pristine p(2×2)-reconstructed Ge(100) with buckled dimers, surface Ge atom (bonded to 3 Ge, and to C of the adsorbate; 0.4 Å below the adsorbate-free surface's top heavy atom) beside reacted GaMe3 (split into C2H6Ga (on Ge) and CH3 (on Ge)), coverage = 0.78/nm2 | r2SCAN ΔSCF on r2SCAN+rVV10 geometries (remark: its lab check passed, but had no case like this; a 3p hole stands in for the 3d one; other products may be lower) | BE(Ge 3d5/2) relative to E_vac of the surface prior to adsorption (single-line experimental calibration): 33.76 eV | XPS chemical shift of Ge 3d5/2 from the substrate component: -0.04 eV | initial-state contribution to the Ge 3d5/2 core-level shift relative to the substrate peak: -0.19 eV | ΔBE_final(Ge 3d5/2) vs. substrate peak: 0.15 eV